Computed values

| Formula | Case | Theory | Remark | Result |
|---|---|---|---|---|
| O₂Si-back-bonded Si dangling bond near the SiO₂/Si(111) interface | 1.4 Å into the amorphous SiO2 from interface 1, total charge 0, reaction: Si• + NH3 → Si-NH2 + H | r2SCAN+rVV10 | one path at one site in one model; the released atom ends up bonded, not free; an end point may not be fully relaxed; more than one step, with one saddle converged; not checked against measurements | apparent activation energy relative to the separated neutral dangling bond and gas-phase NH₃ -0.12 eV |
| indium zinc oxide (amorphous, 1 In per 3 Zn) | Zn atom (bonded to 5 O at 1.96 to 2.34 Å), defect-free, melt-quenched sample 4 | HSE06 on r2SCAN geometries | such values missed their lab check; a learned potential made the glass | ⁶⁷Zn C_Q -14.6 MHz |
| gaseous AuH⁺ | doublet, cation of: gold monohydride | ωB97X-D3(BJ) | - | Au–H interatomic distance 1.538 Å |
| Si (Fd-3m) with Ga on 1.85% of the Si sites (9.2×10²⁰ cm⁻³) | periodic array of neutral dopants, at the undoped r2SCAN lattice, no spin-orbit coupling | r2SCAN | not checked against measurements | energy shift of the top of the valence band on doping, with the cores of the host atoms lined up 0.172 eV; Bloch character retained by the valence band edge 90 %; gallium character of the valence band edge 8.0 %; change in CBM energy due to doping, with the host atom cores as reference 0.068 eV; unfolded weight at the conduction band edge E_c 99 %; Ga character of the CBM 1.6 % |